First-principles data

| Compound | Symmetry | System | Theory | Work function [eV] |
|---|---|---|---|---|
| ordered TiSi₀.₅Ge₁.₅(100) | C2 | slab thickness = 8.7 Å | PW91 | 4.26 |